First-principles data

formula; case; theory; remark; gallium-71 quadrupolar coupling C_Q [MHz]; electric field gradient asymmetry parameter
amorphous multicomponent oxide with In, Ga and Zn cations in a mole ratio of 10:1:1; "Ga atom (bonded to 4 O; 1.50 Å from the defect) at an O vacancy (charge 0; the missing O was bonded to 2 Ga and 1 Zn; nearest metals Ga at 1.5 Å, Ga at 1.7 Å, Zn at 2.1 Å, Ga at 3.2 Å and In at 3.5 Å)"; r2SCAN meta-GGA; "such values missed their lab check; a learned potential made the glass; it may ionize in a larger cell"; -15.4; 0.59